## Ga4AlInN6 in R3
PBEsol results
calculated lowest direct band-gap energy E_dir: 1.730 eV

## MnFeRhGe in F-43m, -0.8% biaxial strain in the (111) plane
LDA results
net magnetic moment μ: 1.01 μB/atom

## LaAlSiO in P6_3mc, under 7.5 GPa
HSE06 results
effective mass of electrons: 0.28 m₀

## Cu2PbSeTe2 in Cmc2_1
HSE06 results
calculated bandgap: 0.00 eV

## ordered InSe1.25S0.75 in Cm, ordered, space group Cm, 40% unlike pairs
HSE06+D3 results
calculated bandgap: 1.05 eV

## Zr2CdC in P63/mmc
r²SCAN results
formation energy per atom: -0.66 eV/atom

## ordered Ga0.875Al0.125Te0.375Se0.625 in P3m1
rev-vdW-DF2 results
calculated lowest direct band-gap energy E_dir: 0.359 eV

## C2N4O4Te3 in C2/c, +2.4% uniaxial strain along [010]
HSE06+D3 results
lattice constant a: 14.28 Å
lattice parameter b: 9.361 Å
c-axis lattice parameter: 9.182 Å
density ρ: 3.492 g/cm^3
mean nearest-neighbor separation: 1.504 Å
shortest bond length from O to its first coordination sphere: 1.224 Å

## PdCo3SiGe3 in Cm, -2.4% biaxial strain in the (100) plane
r²SCAN results
volume: 13.2 Å^3/atom

## Ir3Cd7 in Im-3m
PBEsol results
DOS within ~0.4 eV of E_F: 0.503 states/eV per atom

## NiPtSi4 in P2_12_12, constrained to the NiPtGe4 lattice
PBEsol results
DOS within ~0.4 eV of E_F: 0.391 states/eV per atom
polycrystalline shear modulus in the Voigt-Reuss-Hill approximation: 53.71 GPa
E_VRH: 133.6 GPa
Poisson's ratio (Voigt–Reuss–Hill average): 0.244
speed of sound (longitudinal, polycrystalline): 5.058 km/s
isotropic aggregate V_S: 2.944 km/s

## Mg2Pd2Ga in Immm
HSE06 results
DOS within ~0.2 eV of E_F: 0.294 states/eV per atom

## Mn3Si in Fm-3m, +1% biaxial strain in the (001) plane, other dimensions held
MACE-MPA-0 (machine-learned potential) results
total energy per atom referenced to zero strain: 2.258 meV/atom
average in-plane normal stress (+ tensile, − compressive): 3.216 GPa

## PdN2F14 in I4/m, +3% biaxial strain in the (001) plane
LDA results
total energy per atom referenced to zero strain: 1.854 meV/atom
average in-plane normal stress (+ tensile, − compressive): 1.014 GPa

## UAgSn in P6_3/mmc
LDA results
net magnetic moment μ: 0.82 μB/atom

## ordered Ta0.5Nb0.5W in Pmmm, +3% biaxial strain in (001), no Poisson relaxation
r²SCAN results
DOS within ~0.2 eV of E_F: 0.796 states/eV per atom
Fermi velocity averaged over the Fermi surface: 5.986 10⁵ m/s
total energy per atom referenced to zero strain: 47.16 meV/atom
average in-plane normal stress (+ tensile, − compressive): 14.26 GPa

## Zn4CoIr7 in C2
PBEsol results
volume: 13.5 Å^3/atom

## CSe2 in P4_2/mnm, +1.5% [110]/[001] shear strain
r2SCAN+D3(BJ) results
remark: doubtful
m_h* (harmonic average over directions): 1.186 m₀

## Ir8Ni in I4/mmm, +0.75% uniaxial strain along [100]
PET-OMat-S (machine-learned potential) results
volume: 14.2 Å^3/atom

## NiAgCu5 in R3m
SevenNet-l3i5 (machine-learned potential) results
polycrystalline shear modulus in the Voigt-Reuss-Hill approximation: 36.41 GPa
E_VRH: 100.2 GPa
elastic stiffness c11: 204.1 GPa
elastic stiffness c12: 111.1 GPa
elastic stiffness c13: 95.53 GPa
elastic stiffness c33: 207.2 GPa

## Ca4Mg2As2BiSb in Cm, +1% strain along [001], no Poisson relaxation
LDA results
calculated bandgap: 0.92 eV

## La4O3 in I4/mmm
r²SCAN results
DOS within ~0.2 eV of E_F: 0.668 states/eV per atom

## Y5Te7 in C2/m
HSE06 results
calculated bandgap: 0.00 eV

## Ti2WCo3AlGe2 in Pm
PET-OMat-S (machine-learned potential) results
volume: 13.7 Å^3/atom